Computed values

At the PBEsol level, cubic WRu₂Zn (Fm3̄m, no. 225) (at 5 GPa) (remark: without LO-TO splitting) shows a top zone-centre optical mode of 254 cm⁻¹.
At the r2SCAN+D3(BJ) level, As2Se3 (P-3m1) (+2.4% biaxial strain in the (0001) plane, other dimensions held) (remark: without LO-TO splitting) shows a top zone-centre optical mode of 246 cm⁻¹.